At the PBEsol level, La,Nb co-doped antipolar orthorhombic Pbca ZrO2 with 6.25% La and 6.25% Nb on the cation sites (lattice-matched to the polar phase's (001) plane under 0% biaxial strain, own minimum-energy orientation, cation disorder from a single Zr28La2Nb2O64 SQS) (remark: not checked against measurements) shows a total energy difference with respect to the Pca2_1 ferroelectric film of -8.4 meV per formula unit.
According to r2SCAN molecular dynamics, the recoil ejection of InBr from the surface of initially bare amorphous InGaZnO4, with O replaced by 2 Br at 3.4 per nm² (8.879 eV recoil of InBr as a whole along the outward surface normal, 3 In-O and 2 In-Br bonds to the surface, In 1.86 Å below the highest atom, 1.16 nm² cell, 0 K, single trajectory, departing fragment = kicked atoms plus any ligands still attached, minus any atoms that broke away) (remark: a learned potential made the glass) has a restoring force on the departing fragment at 20.04 fs of 3.17 eV/Å, a restoring force on the departing fragment at 38.04 fs of 3.40 eV/Å, a restoring force on the departing fragment at 59.04 fs of 3.09 eV/Å, a restoring force on the departing fragment at 86.04 fs of 2.32 eV/Å, a restoring force on the departing fragment at 116.04 fs of 1.68 eV/Å and a restoring force on the departing fragment at 152.04 fs of 1.06 eV/Å.